Crystal; Method; Remark; V_Cu formation energy [eV]; E_f(Cu_i) [eV]
Cu self-diffusion in bulk Cu; DFT (PBEsol); the same calculation in r2SCAN missed its lab check; 1.26; 3.63